First-principles data

r2SCAN+rVV10 run on trigonal boria-type boron oxide (011̄1) covered by gallium(010) finished: metal–substrate distance = 2.96 Å
r2SCAN+rVV10 run on indium monoselenide (0001) [P6̄m2] deposited on matlockite-type lead fluorobromide (001) finished: ideal work of separation = 0.18 J m⁻², minimum distance across the interface d_min = 3.61 Å, dipole-induced potential shift at the interface = 0.00 eV